Q: What does r2SCAN+rVV10 give for the (001) surface of CsMnAs in P4/nmm?
A: The WF is 1.56 eV.

Q: What does r²SCAN give for the (100) surface of FeCr3O8 in Cmmm?
A: The WF is 6.38 eV.

Q: What does r²SCAN give for a (100)-oriented surface of MnCu$_{4}$Sn in F-43m?
A: The WF is 4.01 eV.

Task: estimate the r2SCAN+rVV10 result for the (102) surface of ZnSnSb2 in Pmma.
Answer: WF 4.93 eV

Q: What does r²SCAN give for a (10-10)-oriented surface of LaHg$_{2}$ in P6$_{3}$/mmc?
A: The WF is 3.15 eV.

Q: What does r²SCAN give for a (102)-oriented surface of WIr in Pnma?
A: The WF is 4.77 eV.

Task: estimate the r²SCAN result for a (331)-oriented surface of Co$_{2}$MnGe in Fm-3m.
Answer: WF 4.28 eV

Task: estimate the r²SCAN result for a (110)-oriented surface of TmFeRh$_{2}$ in Fm-3m.
Answer: WF 3.89 eV

Q: What does r2SCAN+rVV10 give for the (10-11) surface of TlAg2IO6 in R-3?
A: The WF is 5.27 eV.

Task: estimate the r²SCAN result for a (100)-oriented surface of PdGeO$_{4}$ in I4$_{1}$md.
Answer: WF 7.72 eV

Task: estimate the r2SCAN+D3 result for the (110) surface of NbCo2 in I4/mmm.
Answer: WF 4.48 eV

Task: estimate the r²SCAN result for a (2-1-13)-oriented surface of Ta$_{2}$Nb$_{6}$Ge in R-3.
Answer: WF 4.46 eV

Q: What does r2SCAN+rVV10 give for the (011) surface of Fe7Ge in C2/m?
A: The WF is 4.77 eV.

Q: What does r²SCAN give for a (001)-oriented surface of FeRhAl$_{2}$ in Pmmn?
A: The WF is 3.07 eV.

Q: What does r²SCAN give for a (210)-oriented surface of CrCoSi in Pnma?
A: The WF is 4.65 eV.

Task: estimate the r²SCAN result for a (100)-oriented surface of Co$_{2}$Be in I4/mmm.
Answer: WF 4.29 eV

Q: What does r²SCAN give for a (130)-oriented surface of HfTi$_{2}$O in Cmmm?
A: The WF is 4.38 eV.

Task: estimate the r²SCAN result for a (10-13)-oriented surface of VRu$_{3}$Ge$_{2}$ in P-3m1.
Answer: WF 4.62 eV

Q: What does r²SCAN give for a (010)-oriented surface of Fe$_{6}$SiB in P2$_{1}$/m?
A: The WF is 3.73 eV.

Task: estimate the r²SCAN result for a (111)-oriented surface of TmFePd$_{6}$ in P4/mmm.
Answer: WF 4.33 eV

Task: estimate the r²SCAN result for a (11-23)-oriented surface of Nb$_{2}$VMn$_{3}$ in R-3m.
Answer: WF 4.16 eV

Q: What does r²SCAN give for a (001)-oriented surface of C11b molybdenum disilicide?
A: The WF is 4.58 eV.
Experimentally, MoSi2 (I4/mmm) has a work function of 4.73 eV.

Task: estimate the r²SCAN result for a (116)-oriented surface of TiAl3-type TaPt$_{3}$.
Answer: WF 4.80 eV

Task: estimate the r2SCAN+rVV10 result for the (010) surface of ScHg2Sn in Cmcm.
Answer: WF 4.33 eV

Task: estimate the r²SCAN result for the (101) surface of Au2Ga3Al in P4/nmm.
Answer: WF 4.49 eV

Task: estimate the r²SCAN result for the (311) surface of ScFe2 in Fd-3m.
Answer: WF 3.68 eV

Task: estimate the r²SCAN result for a (211) slab of cubic KBaNb2O6 (potassium barium niobium oxide) in Fm-3m, No. 225.
Answer: WF 3.09 eV

Q: What does r²SCAN give for a (11-23)-oriented surface of W$_{3}$B in R-3c?
A: The WF is 4.86 eV.

Q: What does r²SCAN give for a (0001)-oriented surface of HfZn$_{3}$ in P-3m1?
A: The WF is 3.92 eV.

Task: estimate the r²SCAN result for a (112)-oriented surface of TiW$_{4}$Si$_{3}$ in I4/mcm.
Answer: WF 4.10 eV

Q: What does r²SCAN give for a (041)-oriented surface of Th$_{2}$Fe$_{2}$In in Cmmm?
A: The WF is 3.37 eV.

Task: estimate the r²SCAN result for the (101) surface of Ti6Sn2O in I4/mmm.
Answer: WF 4.27 eV